Relaxed structures from a DFT study of interstitial F at the threading edge (a-type) dislocation in GaN (P63mc)

They can include metastable forms and reference structures, such as a clean host or a free molecule. Learned potentials proposed many of the starting structures, and made any amorphous part.

The host after the guest has left (340 Ga and 340 N atoms), relaxed in r2SCAN:
680
Lattice="27.1075 0 -0.0001 1.6682 27.6389 -0.0003 0 0 10.3674" pbc="T T T"
Ga 22.77 0.171 0
Ga 26.181 0.328 0.005
Ga 2.484 0.512 0.005
Ga 5.885 0.68 0.002
Ga 24.43 2.924 0
Ga 0.694 3.064 0.002
Ga 4.111 3.261 0.002
Ga 7.573 3.457 0
Ga 26.026 5.679 -0.001
Ga 21.163 8.378 -0.001
Ga 24.297 8.39 0.004
Ga 27.411 8.492 0.007
Ga 3.345 8.695 0.006
Ga 22.722 11.149 0.005
Ga 25.785 11.218 0.011
Ga 1.689 11.416 0.009
Ga 4.634 11.722 0.001
Ga 21.207 13.937 0.002
Ga 24.247 13.936 0.017
Ga 27.245 14.134 0.018
Ga 3.104 14.414 0.01
Ga 6.129 14.598 0.004
Ga 22.735 16.645 0.015
Ga 25.709 16.827 0.036
Ga 1.558 17.125 0.025
Ga 4.584 17.315 0.013
Ga 7.661 17.398 0.004
Ga 2.951 20.02 0.02
Ga 6.069 20.133 0.008
Ga 9.212 20.163 0
Ga 28.199 22.659 0.035
Ga 4.346 22.815 0.012
Ga 7.597 22.895 0.003
Ga 22.729 25.021 -0.001
Ga 26.251 25.238 0.02
Ga 2.543 25.413 0.011
Ga 5.905 25.566 0.005
Ga 9.226 25.627 -0.001
Ga 27.003 19.815 0.05
Ga 25.058 22.554 0.131
Ga 24.136 19.314 0.192
N 21.372 19.502 1.829
N 21.164 8.384 1.949
N 18.042 8.461 1.945
N 14.957 8.612 1.942
N 3.348 8.717 1.946
N 11.949 8.828 1.93
N 6.183 9.12 1.9
N 9.134 9.206 1.886
N 19.664 11.216 1.94
N 22.722 11.165 1.945
N 1.673 11.441 1.95
N 16.637 11.37 1.937
N 13.646 11.574 1.933
N 4.608 11.752 1.933
N 10.71 11.842 1.92
N 7.647 11.918 1.922
N 21.214 13.96 1.934
N 24.237 13.969 1.946
N 18.216 14.123 1.928
N 15.233 14.335 1.932
N 3.081 14.439 1.948
N 12.251 14.544 1.931
N 6.115 14.615 1.939
N 9.198 14.648 1.934
N 22.737 16.699 1.94
N 19.774 16.845 1.909
N 16.811 17.095 1.924
N 13.805 17.277 1.931
N 7.657 17.408 1.944
N 10.748 17.388 1.938
N 18.463 19.834 1.906
N 15.43 20.005 1.925
N 12.338 20.118 1.938
N 9.209 20.166 1.946
N 20.558 22.454 1.869
N 17.286 22.66 1.921
N 14.056 22.804 1.94
N 19.26 25.203 1.949
N 15.868 25.409 1.948
N 22.769 0.146 1.968
N 19.42 0.153 1.961
N 16.021 0.326 1.956
N 26.181 0.301 1.968
N 2.481 0.479 1.968
N 12.626 0.524 1.958
N 5.881 0.658 1.971
N 9.242 0.682 1.967
N 17.799 2.931 1.957
N 21.111 2.87 1.959
N 24.428 2.901 1.964
N 0.694 3.036 1.966
N 14.436 3.09 1.958
N 4.109 3.229 1.97
N 11.027 3.291 1.964
N 7.57 3.447 1.981
N 19.509 5.632 1.955
N 22.759 5.609 1.958
N 16.246 5.73 1.955
N 26.03 5.667 1.962
N 2.247 5.816 1.967
N 12.93 5.903 1.958
N 5.66 6.081 1.978
N 9.513 6.182 1.97
N 24.298 8.396 1.952
N 27.412 8.505 1.953
N 25.775 11.239 1.95
N 27.223 14.17 1.955
N 25.69 16.901 1.972
N 1.544 17.151 1.961
N 4.574 17.33 1.952
N 24.124 19.625 1.979
N 27.018 19.847 1.98
N 2.958 20.031 1.96
N 6.071 20.137 1.953
N 24.985 22.49 1.96
N 28.2 22.642 1.979
N 4.35 22.802 1.965
N 7.596 22.885 1.958
N 10.829 22.885 1.95
N 22.743 24.988 1.971
N 26.245 25.216 1.977
N 2.54 25.384 1.97
N 5.902 25.544 1.966
N 9.222 25.61 1.962
N 12.531 25.561 1.955
Ga 19.833 18.66 2.546
Ga 18.81 21.649 2.547
Ga 19.443 2.01 2.586
Ga 22.769 2.002 2.591
Ga 26.143 2.136 2.596
Ga 16.081 2.166 2.586
Ga 2.438 2.316 2.599
Ga 12.69 2.364 2.589
Ga 5.871 2.513 2.6
Ga 9.275 2.541 2.596
Ga 21.126 4.715 2.59
Ga 24.404 4.745 2.593
Ga 17.854 4.777 2.587
Ga 0.618 4.87 2.596
Ga 14.544 4.927 2.586
Ga 4.004 5.06 2.602
Ga 11.154 5.13 2.592
Ga 7.548 5.306 2.637
Ga 19.579 7.475 2.591
Ga 22.735 7.451 2.595
Ga 25.891 7.506 2.598
Ga 1.91 7.639 2.601
Ga 16.445 7.571 2.589
Ga 13.356 7.723 2.589
Ga 4.947 7.848 2.602
Ga 10.364 7.932 2.59
Ga 21.178 10.22 2.594
Ga 24.269 10.231 2.6
Ga 18.104 10.301 2.589
Ga 27.339 10.342 2.602
Ga 15.073 10.456 2.587
Ga 3.246 10.555 2.599
Ga 12.083 10.665 2.584
Ga 6.169 10.919 2.595
Ga 9.165 10.985 2.587
Ga 19.671 13.045 2.588
Ga 22.726 12.989 2.598
Ga 25.782 13.065 2.605
Ga 16.663 13.211 2.582
Ga 1.678 13.278 2.603
Ga 13.678 13.416 2.582
Ga 4.644 13.565 2.6
Ga 10.701 13.648 2.588
Ga 7.665 13.714 2.594
Ga 21.214 15.774 2.586
Ga 24.261 15.781 2.605
Ga 18.225 15.955 2.575
Ga 27.242 16.003 2.61
Ga 15.253 16.179 2.577
Ga 3.108 16.264 2.607
Ga 6.135 16.431 2.599
Ga 12.25 16.369 2.585
Ga 9.2 16.464 2.592
Ga 22.794 18.493 2.639
Ga 16.892 18.938 2.569
Ga 1.487 18.981 2.615
Ga 13.855 19.111 2.579
Ga 4.542 19.156 2.604
Ga 7.649 19.234 2.595
Ga 10.764 19.216 2.587
Ga 21.74 21.167 2.625
Ga 26.588 21.651 2.587
Ga 15.625 21.831 2.567
Ga 2.762 21.852 2.603
Ga 12.422 21.95 2.58
Ga 5.996 21.965 2.596
Ga 9.214 21.997 2.589
Ga 20.917 24.248 2.565
Ga 24.553 24.219 2.584
Ga 17.5 24.477 2.57
Ga 27.993 24.466 2.595
Ga 4.26 24.633 2.596
Ga 14.162 24.635 2.578
Ga 7.578 24.721 2.592
Ga 10.866 24.721 2.586
Ga 22.757 26.877 2.584
Ga 19.344 27.041 2.579
Ga 26.178 27.039 2.596
Ga 2.484 27.216 2.597
Ga 15.946 27.242 2.582
Ga 5.883 27.385 2.595
Ga 12.572 27.404 2.586
Ga 9.234 27.456 2.592
Ga 7.684 8.421 2.72
Ga 25.61 18.743 2.681
N 21.848 21.246 4.447
N 16.081 2.195 4.548
N 21.129 4.726 4.548
N 17.858 4.791 4.546
N 14.552 4.946 4.546
N 22.735 7.45 4.542
N 19.583 7.472 4.538
N 25.887 7.504 4.544
N 1.897 7.631 4.54
N 16.457 7.564 4.534
N 13.381 7.709 4.528
N 4.921 7.826 4.531
N 10.406 7.903 4.517
N 7.696 8.131 4.518
N 21.178 10.209 4.536
N 24.274 10.22 4.541
N 18.102 10.286 4.531
N 27.349 10.325 4.542
N 15.07 10.436 4.529
N 3.259 10.535 4.538
N 12.078 10.645 4.523
N 6.188 10.873 4.514
N 9.155 10.946 4.503
N 19.667 13.028 4.526
N 22.73 12.971 4.534
N 25.8 13.044 4.541
N 16.652 13.188 4.524
N 1.698 13.257 4.543
N 13.664 13.394 4.525
N 4.663 13.541 4.532
N 10.689 13.626 4.52
N 7.669 13.694 4.522
N 24.276 15.748 4.531
N 21.22 15.757 4.515
N 18.221 15.933 4.514
N 27.257 15.98 4.546
N 3.117 16.247 4.546
N 15.244 16.155 4.522
N 6.139 16.417 4.537
N 12.239 16.35 4.526
N 9.196 16.45 4.53
N 19.847 18.638 4.482
N 16.898 18.917 4.515
N 13.853 19.097 4.527
N 7.644 19.228 4.542
N 10.76 19.208 4.535
N 18.814 21.654 4.508
N 15.623 21.832 4.528
N 9.209 22.001 4.546
N 12.419 21.952 4.538
N 20.917 24.294 4.534
N 17.503 24.5 4.537
N 10.864 24.736 4.549
N 14.162 24.653 4.542
N 19.342 27.079 4.545
N 15.944 27.273 4.546
N 19.444 2.032 4.552
N 22.773 2.019 4.556
N 26.142 2.158 4.558
N 2.438 2.347 4.562
N 12.69 2.393 4.554
N 5.872 2.536 4.569
N 9.273 2.562 4.566
N 24.404 4.759 4.552
N 0.613 4.89 4.555
N 4.001 5.088 4.564
N 11.16 5.154 4.556
N 7.559 5.317 4.593
N 22.845 18.475 4.577
N 25.606 18.711 4.63
N 1.477 18.968 4.56
N 4.536 19.148 4.551
N 26.587 21.65 4.562
N 2.743 21.856 4.566
N 5.986 21.971 4.554
N 24.53 24.261 4.565
N 27.987 24.489 4.568
N 4.255 24.653 4.561
N 7.575 24.737 4.555
N 22.759 26.897 4.56
N 26.173 27.053 4.566
N 2.483 27.245 4.562
N 5.883 27.41 4.561
N 12.57 27.428 4.553
N 9.234 27.476 4.558
Ga 21.396 19.546 5.137
Ga 18.492 19.819 5.144
Ga 20.574 22.446 5.13
Ga 19.413 0.179 5.174
Ga 22.767 0.168 5.182
Ga 26.177 0.323 5.19
Ga 16.018 0.358 5.175
Ga 2.482 0.511 5.189
Ga 12.626 0.553 5.178
Ga 5.884 0.68 5.186
Ga 9.245 0.701 5.182
Ga 21.111 2.887 5.179
Ga 24.429 2.923 5.183
Ga 17.797 2.953 5.176
Ga 0.693 3.063 5.186
Ga 14.436 3.118 5.176
Ga 4.11 3.261 5.186
Ga 11.028 3.325 5.177
Ga 7.573 3.457 5.184
Ga 19.51 5.639 5.178
Ga 22.758 5.618 5.181
Ga 16.251 5.739 5.173
Ga 26.026 5.679 5.183
Ga 2.24 5.828 5.181
Ga 12.938 5.912 5.167
Ga 5.663 6.102 5.175
Ga 9.507 6.219 5.166
Ga 21.164 8.379 5.183
Ga 24.297 8.391 5.187
Ga 18.045 8.453 5.179
Ga 27.411 8.493 5.19
Ga 14.965 8.596 5.177
Ga 3.344 8.696 5.189
Ga 11.963 8.806 5.176
Ga 6.223 9.064 5.17
Ga 9.116 9.152 5.158
Ga 19.659 11.203 5.181
Ga 22.722 11.151 5.188
Ga 25.784 11.221 5.193
Ga 1.687 11.419 5.191
Ga 16.631 11.352 5.177
Ga 13.642 11.552 5.175
Ga 4.633 11.723 5.185
Ga 10.697 11.815 5.174
Ga 7.654 11.893 5.178
Ga 21.212 13.949 5.184
Ga 24.246 13.945 5.194
Ga 18.207 14.106 5.175
Ga 27.239 14.146 5.198
Ga 15.224 14.312 5.172
Ga 3.102 14.415 5.195
Ga 12.24 14.523 5.177
Ga 6.128 14.598 5.188
Ga 9.197 14.632 5.181
Ga 22.749 16.672 5.194
Ga 19.778 16.837 5.167
Ga 25.689 16.849 5.211
Ga 1.548 17.127 5.206
Ga 16.81 17.073 5.165
Ga 4.58 17.315 5.196
Ga 13.802 17.258 5.174
Ga 7.659 17.398 5.188
Ga 10.746 17.376 5.181
Ga 27.001 19.839 5.215
Ga 2.945 20.022 5.206
Ga 15.443 19.992 5.168
Ga 6.066 20.134 5.193
Ga 12.343 20.112 5.178
Ga 9.209 20.163 5.185
Ga 24.918 22.485 5.173
Ga 17.295 22.66 5.159
Ga 28.165 22.658 5.197
Ga 4.338 22.814 5.193
Ga 14.061 22.81 5.171
Ga 7.593 22.895 5.186
Ga 10.831 22.892 5.18
Ga 22.716 25.016 5.176
Ga 19.257 25.235 5.165
Ga 26.232 25.217 5.194
Ga 2.537 25.41 5.192
Ga 15.871 25.434 5.171
Ga 5.903 25.565 5.188
Ga 9.224 25.627 5.183
Ga 12.533 25.579 5.177
Ga 24.129 19.529 5.612
N 23.83 21.48 6.456
N 19.423 0.143 7.145
N 16.022 0.325 7.14
N 12.627 0.522 7.142
N 17.801 2.927 7.141
N 21.113 2.863 7.143
N 24.427 2.893 7.147
N 14.436 3.089 7.141
N 11.027 3.29 7.148
N 19.509 5.629 7.139
N 22.759 5.605 7.141
N 16.247 5.729 7.139
N 26.029 5.662 7.146
N 12.93 5.903 7.142
N 21.164 8.38 7.132
N 24.298 8.391 7.136
N 18.042 8.46 7.129
N 27.414 8.498 7.137
N 14.958 8.613 7.126
N 3.349 8.712 7.13
N 11.949 8.829 7.114
N 6.183 9.119 7.084
N 9.134 9.206 7.069
N 19.663 11.213 7.123
N 22.72 11.154 7.128
N 25.778 11.225 7.133
N 1.677 11.432 7.132
N 16.638 11.373 7.121
N 13.647 11.575 7.117
N 4.609 11.751 7.117
N 10.71 11.842 7.104
N 7.647 11.918 7.105
N 24.241 13.931 7.125
N 21.215 13.953 7.117
N 18.222 14.132 7.115
N 27.231 14.148 7.136
N 15.236 14.338 7.115
N 3.082 14.438 7.132
N 12.253 14.545 7.114
N 6.115 14.616 7.123
N 9.199 14.649 7.117
N 22.756 16.637 7.109
N 25.7 16.809 7.138
N 19.801 16.863 7.099
N 1.535 17.141 7.144
N 16.823 17.098 7.107
N 4.57 17.33 7.135
N 13.811 17.277 7.115
N 7.656 17.408 7.128
N 10.75 17.388 7.122
N 21.535 19.52 7.067
N 18.532 19.825 7.087
N 2.911 20.017 7.149
N 15.457 20 7.112
N 6.055 20.133 7.139
N 12.347 20.116 7.123
N 9.207 20.164 7.131
N 20.58 22.44 7.086
N 17.308 22.646 7.116
N 4.34 22.795 7.148
N 14.064 22.799 7.126
N 7.593 22.882 7.142
N 10.831 22.882 7.135
N 19.259 25.203 7.131
N 15.871 25.405 7.132
N 5.898 25.539 7.15
N 9.221 25.608 7.146
N 12.532 25.559 7.139
N 22.768 0.13 7.151
N 26.167 0.273 7.153
N 2.476 0.471 7.152
N 5.88 0.655 7.154
N 9.242 0.68 7.151
N 0.689 3.026 7.15
N 4.107 3.225 7.154
N 7.57 3.445 7.165
N 2.245 5.81 7.151
N 5.659 6.079 7.161
N 9.514 6.182 7.154
N 26.906 19.796 7.156
N 24.959 22.339 7.157
N 28.17 22.614 7.157
N 22.743 24.961 7.152
N 26.209 25.137 7.161
N 2.529 25.368 7.154
Ga 22.058 21.29 7.644
Ga 22.956 18.431 7.732
Ga 19.937 18.687 7.736
Ga 16.937 18.941 7.747
Ga 18.868 21.642 7.737
Ga 19.445 2.005 7.769
Ga 22.77 1.992 7.774
Ga 26.136 2.12 7.778
Ga 16.081 2.164 7.77
Ga 2.436 2.31 7.782
Ga 12.69 2.362 7.773
Ga 5.87 2.51 7.784
Ga 9.275 2.539 7.78
Ga 21.127 4.711 7.773
Ga 24.404 4.739 7.777
Ga 17.854 4.775 7.77
Ga 0.615 4.863 7.78
Ga 14.544 4.927 7.77
Ga 4.003 5.057 7.786
Ga 11.154 5.13 7.776
Ga 7.546 5.304 7.821
Ga 22.734 7.447 7.778
Ga 19.578 7.472 7.775
Ga 25.892 7.501 7.782
Ga 1.911 7.634 7.785
Ga 16.445 7.57 7.772
Ga 13.357 7.724 7.773
Ga 4.948 7.846 7.786
Ga 10.365 7.932 7.773
Ga 21.176 10.215 7.778
Ga 24.269 10.225 7.783
Ga 18.104 10.3 7.773
Ga 27.343 10.333 7.786
Ga 15.074 10.458 7.77
Ga 3.249 10.55 7.782
Ga 12.084 10.666 7.768
Ga 6.17 10.918 7.778
Ga 9.166 10.985 7.771
Ga 19.671 13.043 7.771
Ga 22.722 12.974 7.78
Ga 25.79 13.046 7.788
Ga 16.667 13.217 7.766
Ga 1.685 13.267 7.786
Ga 13.68 13.418 7.766
Ga 4.646 13.565 7.783
Ga 10.703 13.649 7.772
Ga 7.666 13.715 7.777
Ga 24.267 15.725 7.792
Ga 21.221 15.766 7.773
Ga 18.243 15.971 7.758
Ga 27.255 15.973 7.799
Ga 15.263 16.183 7.761
Ga 3.107 16.264 7.79
Ga 6.134 16.433 7.783
Ga 12.254 16.37 7.769
Ga 9.201 16.465 7.776
Ga 25.486 18.63 7.762
Ga 1.43 18.961 7.801
Ga 13.871 19.111 7.762
Ga 4.519 19.154 7.786
Ga 7.642 19.234 7.778
Ga 10.767 19.216 7.771
Ga 26.633 21.587 7.807
Ga 2.756 21.843 7.785
Ga 15.641 21.828 7.753
Ga 12.427 21.948 7.764
Ga 5.992 21.963 7.779
Ga 9.214 21.996 7.773
Ga 20.907 24.243 7.75
Ga 24.519 24.175 7.77
Ga 27.989 24.442 7.783
Ga 17.505 24.469 7.753
Ga 4.257 24.627 7.78
Ga 14.165 24.632 7.762
Ga 7.576 24.718 7.776
Ga 10.866 24.719 7.77
Ga 22.76 26.864 7.768
Ga 19.344 27.038 7.765
Ga 26.164 26.998 7.773
Ga 2.479 27.204 7.78
Ga 15.947 27.239 7.766
Ga 5.881 27.381 7.779
Ga 12.573 27.403 7.77
Ga 9.234 27.454 7.776
Ga 7.685 8.421 7.904
N 22.795 18.403 9.643
N 22.075 21.286 9.589
N 19.445 2.03 9.735
N 22.775 2.02 9.739
N 16.082 2.192 9.732
N 26.142 2.159 9.739
N 2.439 2.347 9.745
N 12.691 2.392 9.737
N 9.274 2.561 9.749
N 21.129 4.726 9.732
N 17.858 4.79 9.729
N 24.405 4.759 9.735
N 0.613 4.89 9.738
N 14.552 4.945 9.73
N 4.002 5.088 9.747
N 11.161 5.154 9.74
N 22.735 7.449 9.726
N 19.583 7.471 9.722
N 25.887 7.504 9.727
N 1.897 7.631 9.724
N 16.456 7.563 9.717
N 13.382 7.709 9.711
N 4.922 7.825 9.715
N 10.407 7.903 9.7
N 7.696 8.13 9.701
N 21.177 10.207 9.72
N 24.274 10.218 9.725
N 18.1 10.285 9.715
N 27.35 10.323 9.726
N 15.07 10.437 9.712
N 3.261 10.533 9.722
N 12.079 10.645 9.707
N 6.189 10.872 9.698
N 9.155 10.946 9.687
N 19.663 13.023 9.709
N 22.73 12.968 9.718
N 25.802 13.04 9.726
N 16.654 13.191 9.708
N 1.703 13.251 9.727
N 13.665 13.394 9.709
N 4.665 13.54 9.716
N 10.69 13.626 9.704
N 7.67 13.693 9.705
N 21.211 15.742 9.703
N 24.279 15.74 9.728
N 18.228 15.942 9.696
N 27.27 15.966 9.738
N 3.123 16.244 9.728
N 15.248 16.157 9.705
N 6.142 16.417 9.72
N 12.242 16.351 9.709
N 9.197 16.45 9.714
N 19.873 18.662 9.662
N 25.665 18.66 9.697
N 16.911 18.919 9.694
N 1.481 18.964 9.74
N 4.539 19.147 9.731
N 13.859 19.097 9.709
N 7.646 19.228 9.724
N 10.763 19.208 9.718
N 18.878 21.646 9.698
N 15.645 21.831 9.713
N 2.755 21.854 9.745
N 5.991 21.971 9.737
N 9.213 22.001 9.729
N 12.427 21.952 9.722
N 24.542 24.244 9.734
N 20.935 24.293 9.718
N 17.514 24.496 9.719
N 27.993 24.484 9.75
N 4.258 24.652 9.744
N 7.577 24.737 9.738
N 10.867 24.735 9.732
N 14.167 24.651 9.726
N 22.764 26.897 9.742
N 19.346 27.072 9.73
N 26.175 27.057 9.738
N 2.484 27.245 9.744
N 15.947 27.27 9.73
N 5.884 27.41 9.744
N 12.571 27.427 9.736
N 9.235 27.476 9.741
N 5.872 2.536 9.752
N 7.559 5.317 9.777
N 26.616 21.632 9.76
Ga 9.507 6.219 10.349
Ga 9.117 9.152 10.342
Ga 19.785 16.852 10.344
Ga 16.813 17.076 10.348
Ga 21.439 19.588 10.257
Ga 18.505 19.818 10.33
Ga 15.452 19.99 10.348
Ga 20.673 22.422 10.27
Ga 17.329 22.654 10.332
Ga 19.415 0.178 10.358
Ga 16.021 0.354 10.359
Ga 12.628 0.551 10.361
Ga 9.246 0.701 10.365
Ga 21.111 2.887 10.363
Ga 17.798 2.952 10.359
Ga 14.437 3.117 10.359
Ga 11.029 3.324 10.361
Ga 19.51 5.639 10.361
Ga 22.758 5.618 10.365
Ga 16.251 5.738 10.357
Ga 2.241 5.828 10.364
Ga 12.938 5.912 10.351
Ga 5.663 6.102 10.359
Ga 18.044 8.452 10.363
Ga 14.965 8.597 10.361
Ga 11.963 8.806 10.359
Ga 6.224 9.063 10.353
Ga 19.657 11.201 10.365
Ga 16.631 11.353 10.36
Ga 13.642 11.552 10.358
Ga 10.698 11.815 10.358
Ga 7.655 11.893 10.362
Ga 18.209 14.111 10.356
Ga 15.224 14.314 10.356
Ga 12.241 14.523 10.36
Ga 9.197 14.632 10.365
Ga 13.804 17.259 10.357
Ga 10.748 17.376 10.364
Ga 12.347 20.111 10.36
Ga 14.073 22.808 10.353
Ga 10.835 22.892 10.363
Ga 19.268 25.225 10.352
Ga 15.877 25.429 10.354
Ga 12.536 25.578 10.36
